DFT results

| formula | space group | system | method | remark | result |
|---|---|---|---|---|---|
| alpha-cristobalite SiO2 (101) surface carrying 4.9 × 10¹⁴ single silanols/cm² | - | band of the bend of OH bonded to Hf and Si (mixed with the bend of OH bonded to Si; motion of the slab's own bonds; the higher in wavenumber of 2 such; 2 modes per cell) at the reacting site before the step Hf-O-H* + HfCl4 → Hf-O-HfCl3* + HCl (earlier: HfCl4 binds at O-H and loses Cl as HCl, then H2O replaces the grafted group's Cl with OH, releasing HCl (three times)), cell covering 1.6 square nanometres | DFT-PBEsol | not checked against measurements; rough, from few k-points | infrared band strength per cell, summed over the two in-plane axes 440 km/mol |
| reaction MoO2(acac)2(g) + 9 H2(g) → Mo(s) + 5 C2H4(g) + 6 H2O(g) | - | acac: acetylacetonate | r2SCAN+rVV10//rev-vdW-DF2 | this method missed its lab check, putting depositions too far uphill | electronic energy change of the reaction, ΔE 1.31 eV; thermodynamic driving force as ΔG of reaction at 200 °C, each gas at 1 bar 0.57 eV; thermodynamic driving force as ΔG of reaction at 300 °C, each gas at 1 bar 0.17 eV; thermodynamic driving force as ΔG of reaction at 400 °C, each gas at 1 bar -0.18 eV |
| otherwise Cl-passivated Ge(001)-2×1 surface | - | reaction AsH3(g) → AsH2* + H* (dissociative adsorption) at the two atoms of one dimer (bare Ge and bare Ge), cell cross-section 2.56 nm² parallel to the surface | transition-state theory on rev-vdW-DF2//r2SCAN+rVV10 | r2SCAN+rVV10 missed its lab check on barriers | common logarithm of the barrier-crossing frequency per free site, in s⁻¹, from the gas at 1 Torr and 300 °C 3.5; common logarithm of the barrier-crossing frequency per free site, in s⁻¹, from the gas at 1 Torr and 400 °C 3.3; common logarithm of the barrier-crossing frequency per free site, in s⁻¹, from the gas at 1 Torr and 500 °C 3.2; log10 of the rate constant in s⁻¹ from the adsorbed state at 300 °C 5.4; log10 of the rate constant in s⁻¹ from the adsorbed state at 400 °C 6.5; log10 of the rate constant in s⁻¹ from the adsorbed state at 500 °C 7.3 |
| cubic SrTiO3 | Pm-3m | magnesium interstitial defect (Mg_i) | r2SCAN with HSE06 band edges | a lower state may be missing; a further charge may be stable | highest thermodynamically stable charge state 2 e; lowest value of q among the stable charge states 0.00 e |
| RuCl2(CO) on CsCl-type RuSi(110) terminated by both Ru and Si | - | - | rev-vdW-DF2 | - | net adsorbate charge (Bader partitioning of the electron density) -0.78 e; adsorption-induced work function shift Δφ for a surface area of 0.97 nm² per adsorbate 0.26 eV; highest-frequency harmonic mode of the adsorbate 1971 1/cm |
| SrAl2 | Imma | after r2SCAN structural relaxation, unit cell with a < c < b | DFT-r2SCAN | - | average Fermi velocity 6.43 ×10⁵ m/s |
| Pt2Mo-type VNi2 | Immm | single-crystalline, specularity parameter p = 0, average over crystal orientations | PBEsol + a Boltzmann size-effect model | not checked against measurements; its bulk resistivity comes from a calculation that missed its lab check | ρ(295 K) of a square wire, w = h = 5 nm 42.4 μΩ-cm; ρ(295 K) of a square wire, w = h = 10 nm 31.0 μΩ-cm; ρ(295 K) of a square wire, w = h = 20 nm 25.3 μΩ-cm; ρ(295 K) of a square wire, w = h = 50 nm 22.1 μΩ-cm |
| interstitial N atom beneath the Rh(100) surface | - | N: 1.7 at./nm², strongest-binding site ≤ 2.15 Å deep | rev-vdW-DF2 | - | maximum host-atom displacement Δr_max 0.51 Å; strain energy in the host matrix 1.42 eV |
| CH3CH(ads) → CH2CH(ads) + H(ads) on Si-terminated NbSi2(10-12) | - | - | harmonic transition-state theory on r2SCAN+rVV10//rev-vdW-DF2 | the same calculation in rev-vdW-DF2 missed its lab check on barriers | log₁₀ of the forward rate constant kf (s⁻¹) at 200 °C 8.3; log₁₀ of the forward rate constant kf (s⁻¹) at 300 °C 9.1; log₁₀ of the forward rate constant kf (s⁻¹) at 400 °C 9.6; log10(k_rev/s⁻¹) at 300 °C, per site at unit coverages 6.9 |
| amorphous Ga2O3 | - | O atom (bonded to 4 Ga at 1.97 to 2.24 Å), undefected host, quenched structure no. 2 | DFT-r2SCAN | such values missed their lab check; a learned potential made the glass | ¹⁷O QCC (C_Q) 2.99 MHz; ηQ 0.62 |
| Pb(acac)2 crystal | - | 4 formula units per primitive cell of the P21/c molecular crystal | rev-vdW-DF2 | this method missed its lab check on differences between like compounds; melting and decomposition are ignored; this method overstates metal-organics' vapor pressures, on average over tenfold; this functional's sublimation energies depend on the pseudopotentials | decadic logarithm of the saturation pressure p_sat in Pa at 25 °C -3.8; decadic logarithm of the saturation pressure p_sat in Pa at 100 °C 0.4; decadic logarithm of the saturation pressure p_sat in Pa at 150 °C 2.4; decadic logarithm of the saturation pressure p_sat in Pa at 200 °C 4.0; sublimation point at 1 Torr 415 K |
| (10-10) 180° domain wall in wurtzite GaN | - | IDB* boundary on {10-10}, +2% equibiaxial strain ⊥ c | r2SCAN+rVV10 | not checked against measurements; small changes of the gap are unreliable | computed Eg (of a single domain, on the supercell's k-mesh) 2.12 eV; computed Eg (with the walls, on the supercell's k-mesh) 2.09 eV; valence-band edge shift with respect to the single domain 0.04 eV; conduction band offset relative to a single domain 0.01 eV |
| the gas-phase dissociation Ni(CO)2(PF3)⁻ → Ni(CO)2⁻ + PF3 | - | - | ωB97M-V//ωB97X-D3(BJ) | not checked against measurements; the double hybrid and the other functionals disagree | E_diss at 0 K 1.95 eV |
| Ti at the Σ5 (310)[001] symmetric tilt grain boundary in fcc Cu | - | substituting for Cu, 2.47 solute atoms per nm² | r2SCAN + Landauer transport | this method missed its lab check on pure metals' clean boundaries; may not be converged | solute-induced increase in specific grain boundary resistance 0.312 fΩ m²; ASR (area-specific resistance) 0.464 fΩ m²; mean electron reflection probability 34.7 %; area-normalised Landauer conductance, G/A 0.7477 ×10¹⁵ S/m² |
| bare TiN(100) | - | reaction [C4H7O]* + Hf(NMe2)4 → NMe2* + [C4H7O]Hf(NMe2)3* (Hf(NMe2)4 = tetrakis(dimethylamido)hafnium) at a full inhibitor layer of butanal (bound by butanal → C4H7O* + ½ H2; 5.6 per nm²), 1.78 nm² cell | rev-vdW-DF2//r2SCAN+rVV10 | not checked against measurements; from a constrained structure, not a true saddle | transition-state level, with the zero of energy at the separated reactants 3.40 eV; activation barrier relative to the adsorbed state 3.99 eV |
| hexagonal La2O3 | P-3m1 | Fe on La's site, in its lowest form at each charge | DD-r2SCAN | the supercell may bias an open shell's anisotropy; not checked against measurements | lowest diagonal component of the elastic dipole tensor in its principal axes, for charge state +1 and a Fermi level at the valence band edge (positive if it swells the crystal) -8.3 eV; median eigenvalue of Pij for q = +1 and EF = Ev (positive = lattice expansion) -6.4 eV; largest elastic dipole eigenvalue at charge +1, Fermi energy at the valence-band maximum (positive if the lattice expands) 1.8 eV |